With r2SCAN+SOC, we obtain for trigonal Cu₂AuSn₂ (space group P3m1) a cell volume per atom of 19 Å^3/atom. With DFT-HSE06, we obtain for tetragonal CdSiN₂ (space group I4̄m2) (at the lattice parameters of CdCN₂) (remark: doubtful) a computed E_g (direct) of 1.107 eV. Calculations on trigonal B₃PAsSb (space group P3m1) with PET-OMAD-S (machine-learned potential) yield a bulk modulus of 130 GPa. Calculations on tetragonal V₂CuAl (space group P4/mmm) with DFT-HSE06 yield a C13 of 117.8 GPa, a C33 of 276.1 GPa, a C44 of 120.1 GPa and a Hill-averaged Poisson ratio of 0.369. With M05, we obtain for BaCaLi2P2 (space group P-3m1) a computed E_g (direct) of 2.648 eV. With DFT-HSE06, we obtain for cubic Mn₃AuN (space group Pm3̄m) (remark: not the ground state) a computed bandgap energy of 0.0 eV. With DFT-HSE06, we obtain for hexagonal RbAlPH (space group P6₃mc) (under biaxial strain of +1.5% in the (0001) plane) a cell volume per atom of 22 Å^3/atom. With PET-MAD-S 1.6 (machine-learned potential), we obtain for cubic TaIrSi (space group F4̄3m) a lowest zone-center optical phonon frequency (negative if imaginary) of 202.8 cm^-1, an isotropic average of the lattice thermal conductivity tensor at room temperature of 62.45 W/m·K and a directionally averaged lattice thermal conductivity at room temperature without isotope scattering of 62.98 W/m·K. With r2SCANh+SOC, we obtain for Ba4N2HBr (space group R-3m) (+1.5% biaxial strain in the (0001) plane, other dimensions held) a computed E_g (direct) of 2.015 eV. With DFT-HSE06, we obtain for rhombohedral NiRhF₆ (space group R3̄) (under biaxial strain of +2.4% in the (0001) plane) a computed bandgap energy of 2.0 eV. With DFT-PBEsol, we obtain for orthorhombic ordered Sn₀.₂₅Si₀.₇₅ (space group Imm2) (-1.6% [001] uniaxial strain) a strain energy of 2.230 meV/atom and a uniaxial tensile stress (negative in compression) of -1.908 GPa. Calculations on cubic Cs₂SiCl₆ (space group Fm3̄m) with DFT-HSE06 yield a D_calc of 2.978 g/cm³, an average nearest-neighbour interatomic distance of 2.549 angstrom, a lattice parameter a of 10.42 angstrom and a mean bond length between the Si site and its 6 nearest neighbours of 2.219 angstrom. Calculations on Nb2Mo2Se5Te3 (space group P3m1) with optB88-vdW (remark: doubtful: it includes the strain energy of another functional's geometry) yield an E_form of -0.6 eV atom⁻¹. Calculations on triclinic ordered CaC₂N₂Se₁.₅S₀.₅ (space group P1) with DFT-PBEsol (remark: doubtful) yield a reciprocal of the direction-averaged inverse hole effective mass of 1.345 m₀. With DFT-PBEsol, we obtain for GdCuO2 (space group P63/mmc) (-2% biaxial strain in the (0001) plane) (remark: without LO-TO splitting) a highest optical phonon frequency at Γ of 723 cm^-1. Calculations on tetragonal RhPt₃Zn₄ (space group P4/mmm) with DFT-HSE06 yield a density of electronic states g(E) within roughly 0.2 eV on either side of the Fermi level of 0.135 states/eV per atom. Calculations on hexagonal BaAuO₂ (space group P6₃/mmc) (+3.38% [0001]/[112̄0] shear strain) with MVS yield a density of electronic states g(E) within roughly 0.2 eV on either side of the Fermi level of 1.575 states/eV per atom. Calculations on tetragonal Sc₂RuGa (space group P4/mmm) (at 1.5 GPa) with DFT-HSE06 yield a computed bandgap energy of 0.0 eV. Calculations on Na2LaBiTeS3 (space group Pm) (+1% uniaxial strain along [001]) with DFT-r2SCAN yield a lattice parameter a of 7.329 angstrom, a unit-cell edge length b of 4.229 angstrom, a length of lattice vector c of 7.483 angstrom, a D_calc of 4.736 g/cm³, an average nearest-neighbour interatomic distance of 2.877 angstrom and a minimum first-shell distance around Bi of 2.810 angstrom. With DFT-r2SCAN, we obtain for NbPd2 (space group Immm) an E_form of -0.4 eV atom⁻¹. Calculations on beta-Ti3Au (space group Pm-3n) with DFT-HSE06 yield a density of electronic states g(E) within roughly 0.2 eV on either side of the Fermi level of 0.510 states/eV per atom. Calculations on rhombohedral Ba₃Cd₃SbAs₂H₃ (space group R3) with HSEsol yield a computed bandgap energy of 1.7 eV. Calculations on CsKAuP (space group P21/m) (at 2 GPa) with r2SCAN+D4 (remark: doubtful) yield a mean high-frequency relative permittivity of 6.661 and an isotropically averaged refractive index n(λ → ∞) of 2.581. Calculations on Ba5SSe4 (space group Immm) with OFR2 yield a reciprocal of the direction-averaged inverse hole effective mass of 0.531 m₀. Calculations on MoPd2 (space group Immm) with TM yield a density of electronic states g(E) within roughly 0.2 eV on either side of the Fermi level of 0.679 states/eV per atom and a ⟨v_F⟩ of 4.562 10⁵ m/s. Calculations on MgSnO2 (space group I4mm) with DFT-r2SCAN yield a cell volume per atom of 17 Å^3/atom. Calculations on trigonal Al₆N₅P (space group P31m) (under biaxial strain of -1.2% in the (0001) plane) with PET-OMAD-S (machine-learned potential) yield a strain energy of 4.016 meV/atom and an average in-plane stress (σ_xx + σ_yy)/2 (tensile > 0) of -4.678 GPa. Calculations on orthorhombic ordered Cd₀.₂₅Zn₀.₂₅Hg₀.₅S₀.₂₅Te₀.₇₅ (space group Amm2) (under biaxial strain of -1.6% in the (001) plane) with DFT-r2SCAN yield a longest Te bond length in the first coordination shell of 2.841 angstrom and a strain component in the direction normal to (001) of 2.119 %. Calculations on cubic ordered Sr₀.₅Ca₀.₅Al₀.₅Ga₀.₅ (space group F4̄3m) with HSEsol yield a bulk modulus of 36 GPa. Calculations on L12 Pt₃Ag (space group Pm3̄m) (+0.8% [001] uniaxial strain) with EAM (force field) yield a strain energy of 0.385 meV/atom and a uniaxial tensile stress (negative in compression) of 1.019 GPa. With DFT-PBEsol, we obtain for monoclinic CaSb₂O₆ (space group C2/m) a static k value of 11. Calculations on tetragonal LaPtGe₃ (space group I4mm) with r2SCAN+SOC yield a density of electronic states g(E) within roughly 0.2 eV on either side of the Fermi level of 0.262 states/eV per atom.